With r2SCAN shifted to the HSE06 gap, we obtain for Mn(N2H4)(SO4) [Pccn] an energy at which direct absorption first reaches 1 per micrometre of 5.38 eV, a calculated absorption edge offset above Eg of 0.12 eV, an energy at which direct absorption first reaches 10 per micrometre of 5.49 eV, an α_direct at λ = 589 nm of 0.00 per μm and an ideal solar cell efficiency for a 0.5 μm thick absorber with direct absorption only of 0.0 %.

Calculations on La8RuZn2 [C2/m] with r²SCAN yield a density of electronic states at εF of 1.10 per eV per atom.

Calculations on V12CrAl3 [Pmmm] with r²SCAN yield a worst-axis ρ0λ of 25.2 ×10⁻¹⁶ Ω m² and a current spin polarization of -28 %.

With r²SCAN, we obtain for LaNiGa3 [I-4m2] a L* of 76, a CIELAB red-green coordinate a* of -4, a color parameter b* of 0.00 and a metric chroma C*ab of 4.

With r²SCAN, we obtain for La6Sb4O12Se3 [Fd-3m] a calculated Eg^dir (with SOC) of 1.37 eV.

With r²SCAN, we obtain for Nb2CSb MAX phase [P63/mmc] an enthalpy of formation of -0.5 eV per atom.

With HSE, we obtain for FrRbH2 [P4/mmm] a calculated minimum direct band gap of 2.79 eV, a calculated SOC-corrected band gap of 2.70 eV and a calculated Eg^dir (with SOC) of 2.70 eV.

With r2SCAN+rVV10, we obtain for CuIn2AsTe2 [I-4m2] an elastic constant C11 of 92.0 GPa, an elastic constant C12 of 26.8 GPa, an elastic constant C13 of 44.7 GPa, an elastic constant C33 of 75.4 GPa, an elastic constant C44 of 32.1 GPa and an elastic constant C66 of 14.7 GPa.

Calculations on Rb2U3ZrO12 [R-3m] with r²SCAN yield a V/N of 19 Å³/atom.

Calculations on NdCoSi3 [I4mm] with r²SCAN yield a ħω_p of 3.92 eV, a vF,rms of 5.31 ×10⁵ m/s, a figure of merit ρ0λ of 18.4 ×10⁻¹⁶ Ω m², a lowest free-carrier plasma energy of 3.31 eV, a maximum plasma frequency of 4.20 eV and a ρλ product along the best axis of 17.2 ×10⁻¹⁶ Ω m².

With r2SCAN+U, we obtain for Cu[B(OH)4]Cl [P4/n] a Vzz at the O nucleus of -13.6 ×10²¹ V/m², a ηQ(O) of 0.60, a magnitude of the O quadrupole coupling constant of 8.41 MHz, a highest O NQR frequency of 2.38 MHz, a Vzz at the Cl nucleus of 1.46 ×10²¹ V/m² and a ηQ(Cl) of 0.00.

With r²SCAN, we obtain for AgMnIO6 [P312] an average net Bader charge per Ag atom of 0.86 e, an average net Bader charge per Mn atom of 1.97 e, an average net Bader charge per I atom of 3.53 e and an average net Bader charge per O atom of -1.06 e.